At the HSE06 level, Cs1 I6 K1 Sn1 (R3) shows a calculated VBM–CBM gap of 1.1 eV.
According to r2SCAN, ordered W0.5Mo0.5O3 (P3) has a calculated VBM–CBM gap of 2.5 eV.
At the HSE06 level, Ge1 Li1 O4 Rh1 (Imma) shows a calculated VBM–CBM gap of 3.7 eV.
At the r2SCAN level, Ag2 F5 (C2/m) shows a calculated VBM–CBM gap of 0.1 eV.